{"compound": "amorphous SiO₂ with 2.1 OSiMe3/nm² and 2.1 OH/nm²", "system": "band of the antisymmetric Si-O stretch of OH bonded to Si (one mode per cell), 1.5 nm² supercell", "method": "PBEsol", "remark": "not checked against measurements; one small patch, and a learned potential made the glass", "out-of-plane IR intensity per cell [km/mol]": 8.6}
{"compound": "otherwise H-passivated (110) surface of Si", "system": "band of the Sn-H stretch of SnH3 bonded to Si (one mode per cell) at the reacting site after the step SnH4(g) → SnH3* + H* (at two bonded surface atoms (bare Si and bare Si)), 1.3 nm² supercell", "method": "PBEsol", "remark": "not checked against measurements; the product may have lower forms", "out-of-plane IR intensity per cell [km/mol]": 0.0}